## tetragonal ordered Ni3Ge0.5Si0.5 (space group P4/mmm)
the RPA on formation and cohesion (on r²SCAN's orbitals) results
formation energy by the RPA: -0.30 eV per atom
cohesive energy by the RPA: 4.54 eV per atom

## TiMoMn4 (space group F-43m)
r2SCAN meta-GGA results
largest atomic moment: 2.90 μB
magnetisation: 0.00 T
size of the spin polarisation at Fermi level: 0.00 %